{"compound": "an extra Sn atom in amorphous Pd80Si20", "system": "relaxed from the largest voids, mean over sites", "method": "RPBE on r2SCAN geometries", "remark": "not checked against measurements; a learned potential made the glass", "solution energy (against bulk Sn) [eV]": -0.60, "solution energy at the easiest hop's saddle (against bulk Sn) [eV]": 0.33}
{"compound": "surface reaction H2O* → OH* + H* on the (111) face of iridium at an initial methylcyclopentadienyl (MeCp) coverage of 1.9 nm⁻²", "system": "slab area 1.61 × 10⁻¹⁴ cm² per cell", "method": "optB88-vdW//rev-vdW-DF2", "remark": "the same calculation in rev-vdW-DF2 missed its lab check on clean surfaces' barriers; it binds differently on the clean surface; the clean surface's cell may differ in width", "energy of the transition state less that on the clean surface, both relative to the gas [eV]": 0.00}
{"compound": "a Si dangling bond (backed by three O) near the interface of SiO2 on Si(001)", "system": "3.1 Å into the amorphous SiO2 from interface 1, total charge 0, reaction: Si• + NH3 → Si-NH2 + H", "method": "RPBE", "remark": "one path at one site in one model; the bonds that change differ from those named; not checked against measurements", "energy of the transition state relative to the neutral dangling bond alone and NH3 in the gas [eV]": 0.49}
{"compound": "additional S atom in a-TiN", "system": "avg. over cells, w/o tunneling", "method": "r2SCAN + harmonic transition-state theory", "remark": "not checked against measurements; a site's energy may be too low, if the glass itself settled; a most stable site has a host atom moved to another place, and a lower one may have been missed; an unconverged hop may be higher; one hop may have a higher saddle; mostly host atoms move at a saddle, so the prefactor is poor; for H in metallic glasses such barriers are mostly above the measured ones; a learned potential made the glass; may be off by several orders of magnitude", "log10 of the diffusivity in m²/s (25 °C)": -90.8, "log10 of the diffusivity in m²/s (100 °C)": -74.0, "log10 of the diffusivity in m²/s (400 °C)": -44.1}
{"compound": "ferroelectric lithium tantalate", "system": "Co dopant on a Ta site, at the chemical-potential limit giving the lowest formation energy, Δμ(Co) = -1.77 eV, Δμ(Ta) = -8.36 eV (elemental references)", "method": "r2SCAN with HSE06 band edges", "remark": "not checked against measurements", "formation energy with Fermi level at valence band top (charge -3) [eV]": 10.37, "formation energy with Fermi level in mid gap [eV]": 1.74}
{"compound": "CuInP2S6-type AgBiP2S6 monolayer", "system": "nonpolar reference, fully relaxed", "method": "PBEsol", "remark": "not checked against measurements", "energy relative to the polar form [meV per 10-atom cell]": 7.77}
{"compound": "AlH2(dmap) adsorbed on Al/Cu-terminated η2-CuAl(001) (axes b < c < a)", "system": "dmap: 1-dimethylamino-2-propoxide", "method": "optB88-vdW//rev-vdW-DF2", "remark": "the same calculation in rev-vdW-DF2 missed its lab check on binding energies", "harmonic free energy of adsorption at 10 Pa (200 °C) [eV]": -1.21, "harmonic free energy of adsorption at 10 Pa (300 °C) [eV]": -0.91, "harmonic free energy of adsorption at 10 Pa (400 °C) [eV]": -0.61}
{"compound": "P_Si point defect near the HfO2/Si(001) interface", "system": "distance from interface 1 0.4 Å, within Si, upper (001) face adjoining HfO2", "method": "TASK", "remark": "one site in one model; one charge is only metastable; the same calculation in HSE06 missed its lab check", "transition level above valence band of Si (0/-1) [eV]": -0.19}